Computed values

According to r2SCAN-L, Rb3TeH (Pm-3m) has a theoretical band-gap energy of 3.05 eV.